Calculated properties

Formula & Symmetry & Method & VBM offset between the two spin channels [eV] & Energy of the other spin channel's band edge above the conduction band minimum [eV] \\
\hline
CdCeCl6Na & P-31c, No. 163 & r²SCAN+U & 1.97 & 0.75 \\
C8H24N6NiO4 & P-1, No. 2 & r²SCAN+rVV10 & 1.26 & 0.08 \\
pyrochlore Er2Mn2O7 & - & r²SCAN+U & 0.01 & 1.26 \\
CoF6GaNa & P-31c, No. 163 & r²SCAN+U & 0.88 & 0.45 \\
K2Pa(PO4)2 & P-3 & r²SCAN & 3.55 & 0.19 \\
Br6Tl3U & P2_1/c, No. 14 & r²SCAN+U & 1.96 & 0.12 \\
CrO6VZr & P4_2nm, No. 102 & r²SCAN+U & 0.53 & 0.44 \\
Cs3AmO2Cl4 & C2/c & r²SCAN+rVV10 & 1.44 & 1.59 \\